Formula; Space group; System; Functional; Remark; Highest optical phonon frequency at Γ [cm^-1]
Al3As2Sb; I-4m2; +2% biaxial strain in the (001) plane; DFT (PBE); without LO-TO splitting; 346
Fe4 Mn1; I4/mmm; -; PET-OMat-S (machine-learned potential); without LO-TO splitting; 288